Computed values

The (110) surface of CsLiCdP2O7 (Pmc21) (ending in 2 Cs over O) was studied in r²SCAN, where its surface energy γ equals 0.5 J/m^2.

Within r²SCAN, the (111) surface of Co2MnAl (Fm-3m) (ending in half a plane of Mn over Co) is found to have a surface energy γ of 2.7 J/m^2.